First-principles data

nickel interstitial in amorphous LaAlO3 (charge +2, mean over cells) was studied in HSE06 on r2SCAN geometries (remark: not checked against measurements; a learned potential made the glass; a lower path may be missing; an electronic state is unsure), where its barrier to migrate 10 Å from its lowest site equals 2.59 eV. α-Ga2O3 (R-3c) with Hf on 3.12% of the Ga sites (1.3×10²¹ cm⁻³) (periodic array of neutral dopants, at the undoped r2SCAN lattice, no spin-orbit coupling) was studied in r²SCAN (remark: the same calculation in HSE06 missed its lab check), where its theoretical change in the band gap on doping (between the host-like band edges) equals 0.109 eV. Within binary-encounter-Bethe (BEB) theory on G0W0 levels//ωB97X-D3(BJ), gaseous SiH2(NSi2H6) (name: (disilylamido)dihydridosilicon) (remark: not checked against measurements) is found to have a total electron-impact ionization cross section at 70 eV of 14.9 Å², a total electron-impact ionization cross section at 100 eV of 14.0 Å², a total electron-impact ionization cross section at 200 eV of 10.5 Å², a total electron-impact ionization cross section at 500 eV of 5.85 Å² and a total electron-impact ionization cross section at 1000 eV of 3.48 Å². initially bare rutile SnO2(110), after adsorbing 2.3 HBr per nm² (1.29 nm² cell) was studied in r2SCAN+rVV10 (remark: sensitive to the slab's thickness), where its mean Bader charge (added Br bonded to 1 Sn) equals -0.54 e and its mean Br-Sn bond length (added Br bonded to 1 Sn) equals 2.553 Å. Within harmonic transition-state theory on r2SCAN+rVV10//rev-vdW-DF2, *SiH2CH3 decomposition to *CH3 + *SiH2 over the Si-terminated (021) facet of ZrSi2 (lattice constants c < a < b) (remark: the same calculation in rev-vdW-DF2 missed its lab check on barriers; the barrier may be too low, as DFT didn't follow the whole path; a much lower path may exist) is found to have a log10 of the forward rate constant in s⁻¹ (200 °C) of -6.8, a log10 of the forward rate constant in s⁻¹ (300 °C) of -3.6, a log10 of the forward rate constant in s⁻¹ (400 °C) of -1.3 and a log10 of the backward rate constant in s⁻¹ (300 °C, per site at unit coverages) of -6.2. C2H5/Ir(111) (methylcyclopentadienyl precoverage 1.9 nm⁻²) (1.61 nm² cell) was studied in optB88-vdW//rev-vdW-DF2 (remark: the same calculation in rev-vdW-DF2 missed its lab check on clean surfaces), where its formation energy (against CH4(g) and H2(g)) equals 0.76 eV. The reaction Ti(NMe2)3* + F* + Ga(NMe2)3(g) → Ti(NMe2)4* + GaF(NMe2)2(g) at a top Ti atom (originally bonded to 4 O and 2 F) on fluorinated anatase TiO2(101) with an F coverage of 10.3 nm⁻² (1.16 nm² cell) was studied in rev-vdW-DF2//r2SCAN+rVV10 (remark: not checked against measurements; a state may be metastable), where its reaction energy of the ligand's uptake equals 1.26 eV. Within optB88-vdW//rev-vdW-DF2, the reaction CO2* → CO* + O* on Si-terminated tetragonal MoSi2(112) precovered with 9.7 CO per nm² (1.24 nm² cell) (remark: the same calculation in rev-vdW-DF2 missed its lab check on clean surfaces' barriers; the surface itself rearranges; the layer rearranges into a lower form than its reference; an adsorbed state may be short-lived; the layer has a lower arrangement that the search missed; the layer rearranges into a higher form than its reference, and a lower one may exist; may include a further rebuilding of the surface; the products may have a lower form, or attract; the top lies below the separated reactants or products) is found to have a reverse activation barrier from the separately adsorbed products of -0.34 eV.